Q: What does r²SCAN+rVV10 give for InSrNaBr4 [Imma]?
A: The electron effective mass along the a axis is 1.1 mₑ, the electron effective mass along [010] is 1.4 mₑ and the effective electron mass in the c direction is 1.8 mₑ.

Task: estimate the r²SCAN+rVV10 result for C5H7N3S [P21/c].
Answer: electron effective mass along [010] 2.8 mₑ, effective mass of electrons at an angle of 2° to the normal of the (100) plane 3.1 mₑ and electron effective mass in a direction tilted 2 degrees from the c axis 4.2 mₑ